Crystal & Symmetry & Case & Functional & Remark & Result \\
\hline
α-cristobalite SiO2(101) with 4.9 single silanols per nm² & - & V atom (bonded to O and 3 Cl, and to O of the surface) of intact adsorbed VOCl3, coverage 0.61 per nm² & r2SCAN on r2SCAN+rVV10 geometries & less sure, as electrons probably drifted into a level that the hole pulls down & Bader charge of V with the core hole (hole charge included) 1.72 e; increase in the adsorbate's Bader electron population with the core hole (an overestimate of the charge transfer) 0.20 \\
Te(OH)$_2$⁻(g) → Te(OH)⁻(g) + OH(g) & - & - & ωB97M-V//ωB97X-D3(BJ) & not checked against measurements & dissociation energy (T = 0 K) 2.03 eV \\
amorphous InGaZnO4 of low density (4.75 g/cm³) & - & O atom (bonded to 3 In and 1 Zn; 3.75 Å from the defect) at an O vacancy holding one H (charge +1; as H on metal; the missing O was bonded to 1 In, 1 Ga and 2 Zn; nearest metals Zn at 1.7 Å, Zn at 1.9 Å, Ga at 2.2 Å, In at 2.5 Å and Zn at 3.1 Å) & r2SCAN meta-GGA & not checked against measurements; a learned potential made the glass; without the cell's charged background, about 0.2 eV higher per unit of positive charge; with the core hole its sign may differ & ΔE$_B$(O 1s, initial state) with respect to the pristine-film O average 0.04 eV; initial-state O 1s core-level shift (CLS) from the same atom's binding energy in the pristine structure 0.05 eV \\
BaGa$_2$H$_2$ & P$\bar{3}$m1, no. 164 & r2SCAN structure & HSE06 hybrid DFT & its Fermi surface is small, so slight doping could change this greatly & specific Sharvin conductance, (0001) plane 0.0243 ×10¹⁵ S/m²; specific Sharvin conductance, (10$\bar{1}$0) plane 0.0306 ×10¹⁵ S/m²; specific Sharvin conductance, (11$\bar{2}$0) plane 0.0303 ×10¹⁵ S/m²; specific Sharvin conductance, (10$\bar{1}$1) plane 0.0281 ×10¹⁵ S/m² \\
polar Pca2₁ ZrO$_2$ with anion-site N at 3.12% and charge-compensating O vacancies at 1.56% of the O sites & - & (111) film at -2% biaxial strain, Zr32O61N2 cell, single domain, axis 1 the long one and 3 along the polarization as counted from fluorite & DFT-LDA & not checked against measurements & elastic stiffness constant C$_{11}$ 426 GPa; elastic stiffness constant C$_{22}$ 412 GPa; elastic stiffness constant C$_{33}$ 394 GPa; elastic stiffness constant C$_{23}$ 149 GPa; elastic stiffness constant C$_{13}$ 153 GPa; elastic stiffness constant C$_{12}$ 192 GPa \\
NiAl (CsCl prototype), Σ3 (112)[1$\bar{1}$0] symmetric tilt grain boundary, Mn on Ni site & - & one solute atom per 0.80 nm² & r2SCAN meta-GGA & not checked against measurements & lowest segregation energy, referenced to a substitutional site in bulk NiAl (negative values favour segregation) -0.33 eV \\
free-standing (100) slab of nonpolar orthorhombic (Pbcn) HfO$_2$ with 6 cation layers & - & indexed on a 4.9 × 5.7 × 5.2 Å cell, at -1.5% biaxial strain, bare & one-shot HSE06 on r2SCAN+rVV10 orbitals and geometries & this method missed its lab check; the k-mesh can miss a band edge & ionization energy from the bulk VBM averaged over both surfaces 8.77 eV \\
Pt(111) surface with adsorbed Pt(CH$_3$C(O)CHC(CH$_2$)O) & - & - & rev-vdW-DF2 & - & adsorbate net charge from Bader charge analysis 0.13 e; work-function difference between the surface with and without the adsorbate, one adsorbate per 1.29 nm² -0.90 eV; maximum harmonic vibrational wavenumber of the adsorbate 3070 cm⁻¹ \\
Si(100)-2×1 with both atoms of every dimer capped by a single H & - & reaction Si-H* + Ir(acac)3 → Si-Ir(acac)2* + Hacac (ligand exchange on a hydrogen-ended surface), 1.18 nm² cell & HSE06-D3(BJ)//r2SCAN+rVV10 with a ωB97M-V cluster correction & not checked against measurements & desorption energy of the gaseous product 1.01 eV \\
4H-CSi & - & substitutional tungsten impurity at the carbon site (W$_{C}$), 4H polytype, hexagonal (h) C site, neutral, W relaxed off the site, like an interstitial beside a vacancy, 1e20 defects/cm³, averaged over directions & r2SCAN + T-matrix and Boltzmann transport & this method missed its lab check & lattice thermal conductivity at 300 K with a boundary scattering length of 20 nm 20.3 W/(m·K); lattice thermal conductivity at 300 K with a boundary scattering length of 100 nm 35.5 W/(m·K); lattice thermal conductivity at 300 K with a boundary scattering length of 1000 nm 50.3 W/(m·K) \\
CH$_3$C(CH)CH$_3$(ads) → CH$_3$C(C)CH$_3$(ads) + H(ads) on the Ru(10$\bar{1}$1) surface & - & - & harmonic transition-state theory on RPBE//rev-vdW-DF2 & - & decadic logarithm of the forward rate coefficient in s⁻¹ at 200 °C 13.0; decadic logarithm of the forward rate coefficient in s⁻¹ at 300 °C 13.1; decadic logarithm of the forward rate coefficient in s⁻¹ at 400 °C 13.1; log₁₀(k_−1/s⁻¹), reverse step, per site with θ = 1 for each reacting adsorbate, T = 300 °C 7.0 \\
rhombohedral InGaZnO$_4$ (R3m) with Ta substituting for 25% of the Ga (3.1×10²¹ dopants per cm³) & - & crystal with Ga and Zn in separate layers, periodic array of neutral dopants, at the undoped r2SCAN lattice, no spin-orbit coupling & LAK on r2SCAN geometries & not checked against measurements; one dopant per cell can't show mixed charge states; dopant states pin the Fermi level, so the carrier count is an estimate & number of free electrons per dopant atom 1.3 \\
amorphous 2:2:1 indium-gallium-zinc oxide & - & O atom (bonded to 2 In and 1 Zn at 1.91 to 2.09 Å), defect-free, quenched sample 4 & HSE06 on r2SCAN geometries & such values missed their lab check; a learned potential made the glass & ¹⁷O QCC (C_Q) 6.14 MHz \\
gas-phase reaction CH3CH2OH + Si(OH)(OSiH3)3 → H2O + Si(OSiH3)3(OCH2CH3) & - & second reactant: a molecular model of a lone silanol; surface modeled: silica & PBE0-D3(BJ)//ωB97X-D3(BJ) & not checked against measurements & molar reaction enthalpy Δ$_r$H at T = 298 K -6.9 kJ/mol \\
the aqueous cleavage of the Si-N bond of SiF3-N(SiH3)2 (a cluster model of silicon nitride) by water (helped by ethylenediamine) & - & 3 further explicit waters, etchant at 1 mol/L, associative path & ωB97M-V/SMD//B3LYP-D4 & this method missed its lab check; the change with temperature is unreliable; ωB97M-V's Si-N barriers are far below those from measured etch rates & Δ‡G at 80 °C (greatest increase from the reactants or any preceding local minimum) 48.6 kJ/mol; log10(k$_{Eyring}$/s⁻¹) per bond at 80 °C with 1 mol/L etchant 5.7 \\
isolated neutral Mo–Ta atom pair & - & lowest electronic state found, head-on collision, by centre-of-mass energy & scalar-relativistic MP2 & not checked against measurements; lacks spin-orbit coupling, which matters here; less sure, as one determinant describes the pair poorly; far from CCSD(T), as second order isn't enough & distance of closest approach at 1 eV 1.579 angstrom; distance of closest approach at 3 eV 1.549 angstrom; distance of closest approach at 10 eV 1.471 angstrom; distance of closest approach at 30 eV 1.339 angstrom \\